DFT results

r2SCAN+rVV10 with HSE06 band edges predicts that the cubic Mg2Sn(110)/tetragonal ZnF2(110) heterojunction has a valence-band offset (Mg2Sn minus ZnF2) of 6.15 eV and a conduction-band offset (Mg2Sn minus ZnF2) of 0.04 eV.
r2SCAN+rVV10 with HSE06 band edges predicts that P63/mmc SrAgP(10-10) on F-43m SiGe(110) has a valence-band offset (SrAgP minus SiGe) of 0.13 eV and a conduction-band offset (SrAgP minus SiGe) of 0.07 eV.